In experiments on RhBi (B8_1, P63/mmc), the band gap is 0 eV (a metal, no gap). Within HSE06 hybrid DFT, RhBi in Pnma is found to have a theoretical Eg of 0.0 eV. V3Ag in Cmmm was studied in r2SCAN meta-GGA, where its real part of the dielectric function at 633 nm equals -4.0 and its imaginary part of the dielectric constant at a wavelength of 633 nm equals 22. Within r2SCAN+rVV10, Rb3HgNp3S8 in C2/m is found to have an electronic density of states at the Fermi level N(EF) of 0.30 per eV per atom. Within r2SCAN meta-GGA, ZrTi2NiPd3As4 in Pm is found to have a ΔEf of -0.8 eV atom⁻¹. Within r2SCAN meta-GGA, Y6MgIn5 in Cmmm is found to have an average Y Bader charge of 1.36 e, an average Mg Bader charge of 0.39 e and an average In Bader charge of -1.71 e. TiRu4Al3 in I4/mmm was studied in r2SCAN meta-GGA, where its interband part of Im ε(ω) at a photon energy of 0.5 eV equals 53, its interband part of Im ε(ω) at a photon energy of 0.75 eV equals 29, its interband part of Im ε(ω) at a photon energy of 1 eV equals 19, its interband part of Im ε(ω) at a photon energy of 1.25 eV equals 14, its interband part of Im ε(ω) at a photon energy of 1.5 eV equals 13 and its interband part of Im ε(ω) at a photon energy of 2 eV equals 9.6. Ca2RhGe in Amm2 was studied in r2SCAN meta-GGA, where its average volume of calcium atoms by Bader partitioning equals 15.5 Å³, its average volume of rhodium atoms by Bader partitioning equals 34.5 Å³ and its average volume of germanium atoms by Bader partitioning equals 31.9 Å³. CaZrAu2Ga2 in P-6m2 was studied in r2SCAN meta-GGA, where its optical reflectivity R at 450 nm equals 50 %, its optical reflectivity R at 550 nm equals 48 %, its optical reflectivity R at 633 nm equals 48 % and its optical reflectivity R at 650 nm equals 48 %.